The (110) surface of KNaZnO₂ (C2/c) (9.7 Å film) was studied in HSE06, where its average nearest-neighbour interatomic distance equals 2.154 Å, its film thickness (nucleus to nucleus) equals 8.454 Å and its closest atom–atom distance equals 1.930 Å.
The (11-20) surface of ilmenite NiTiO3 (R-3) (5.0 Å film) was studied in HSE06 (remark: not the ground state), where its average nearest-neighbour interatomic distance equals 1.860 Å, its film thickness (nucleus to nucleus) equals 4.258 Å and its closest atom–atom distance equals 1.704 Å.